formula & space group & case & theory & result \\
\hline
cobalt nickel nitride Co$_{3}$Ni$_{3}$N$_{2}$ & P321 & (1+1) SL & DFT-PBEsol & crystallographic density D$_{x}$ 8.479 g cm⁻³; average distance from each atom to its closest neighbor 1.847 Å; lattice parameter a 4.479 Å; lattice constant c 4.293 Å; average distance between Ni and its 2 nearest neighbours 1.879 Å; average distance between Co and its 2 nearest neighbours 1.827 Å \\
Ni$_{2}$PdCoGe$_{2}$Si$_{2}$ & Pm & (1+1) SL & DFT-PBEsol & crystallographic density D$_{x}$ 7.713 g cm⁻³; average distance from each atom to its closest neighbor 2.321 Å; lattice parameter a 5.336 Å; b lattice parameter 3.328 Å; lattice constant c 5.870 Å; lattice parameter β (conventional cell) 90.36 ° \\
NbTaCN & P3 & (2+2) SL & DFT-PBEsol & crystallographic density D$_{x}$ 10.76 g cm⁻³; average distance from each atom to its closest neighbor 2.100 Å; lattice parameter a 5.224 Å; lattice constant c 11.75 Å; average distance between N and its 5 nearest neighbours 2.151 Å; average distance between C and its 5 nearest neighbours 2.156 Å \\
SnGeSeS & Pm & (4+4) SL & rev-vdW-DF2 & crystallographic density D$_{x}$ 5.180 g cm⁻³; average distance from each atom to its closest neighbor 2.591 Å; lattice parameter a 4.424 Å; b lattice parameter 3.938 Å; lattice constant c 22.26 Å; lattice parameter β (conventional cell) 90.07 ° \\
GaAlPSb & Pm & (2+2) SL & DFT-PBE & crystallographic density D$_{x}$ 4.092 g cm⁻³; average distance from each atom to its closest neighbor 2.466 Å; lattice parameter a 8.325 Å; b lattice parameter 4.149 Å; lattice constant c 11.72 Å; lattice parameter β (conventional cell) 90.28 ° \\
SrMgZnN2 & P2/c & 2 + 2 superlattice & DFT-PBE & crystallographic density D$_{x}$ 4.807 g cm⁻³; average distance from each atom to its closest neighbor 2.256 Å; lattice parameter a 6.337 Å; b lattice parameter 7.192 Å; lattice constant c 6.226 Å; lattice parameter β (conventional cell) 90.13 ° \\
titanium aluminum indium carbide Ti$_{6}$AlInC$_{2}$ & Pmma & (2+2) SL & DFT-PBEsol & crystallographic density D$_{x}$ 5.187 g cm⁻³; average distance from each atom to its closest neighbor 2.249 Å; lattice parameter a 5.894 Å; b lattice parameter 4.170 Å; lattice constant c 11.80 Å; average distance between Al and its 12 nearest neighbours 2.925 Å \\
Pb2Sn2TeSSe2 & P4/mmm & 3 + 3 superlattice & DFT-r2SCAN & crystallographic density D$_{x}$ 6.903 g cm⁻³; average distance from each atom to its closest neighbor 3.008 Å; lattice parameter a 4.356 Å; lattice constant c 36.87 Å; average distance between S and its 6 nearest neighbours 3.036 Å; average distance between Te and its 6 nearest neighbours 3.121 Å \\